Computed values

[r²SCAN] GaAl2Sb3 [P3m1]: computed max. energy gap near EF = 0.734 eV, computed occupied-unoccupied gap = 0.734 eV
[HSEsol] BaSrPI [R3m]: computed max. energy gap near EF = 2.064 eV, computed occupied-unoccupied gap = 2.064 eV
[r²SCAN] tetragonal Al5BiSb4 [I-4m2, #119], tellurium substitutional on bismuth (Te_Bi), 1 in 5: computed max. energy gap near EF = 1.354 eV, computed occupied-unoccupied gap = 0.000 eV
[HSE06] InGa2PAs2 [P3m1]: computed max. energy gap near EF = 0.644 eV, computed occupied-unoccupied gap = 0.644 eV